{"formula": "ThSi2", "sg": "I41/amd", "xc": "r2SCAN meta-GGA", "E_f [eV/atom]": -0.6, "expt.": "formation enthalpy -42 kcal/mol (Cc (tetragonal, α), 298 K)"}
{"formula": "NbWO5", "sg": "P4/n, no. 85", "xc": "r2SCAN+U, with HSE06's ε∞", "low-frequency dielectric constant": 12}